First-principles data

An isolated Zn impurity in MgTi4N5 (Immm) was studied in DFT (r2SCAN), where its Mg-site substitutional solution enthalpy of Zn equals 1.22 eV, its enthalpy of solution of Zn substituting for Mg at the solubility limit equals 1.22 eV and its relaxation volume of Zn on the Mg site equals 0.5 Å³.